## In4Sb2S9 [P21/m]
r2SCAN+rVV10 results
D_calc: 4.64 g/cc
E_hull (compound itself excluded from the hull): 7 meV per atom
energy of cohesion: 3.55 eV atom⁻¹

## LaZrPd6 [P4/mmm, no. 123], (111) face
r2SCAN results
surface energy γ: 1.62 J/m²

## Ga4GeS4 [Pa-3, no. 205]
HISS results
calculated HISS band gap: 3.32 eV
calculated difference between the lowest direct and fundamental band gaps (E_dir − Eg) in HISS: 0.00 eV

## LaGe3 [Cmcm]
r2SCAN+rVV10 results
bulk modulus: 74 GPa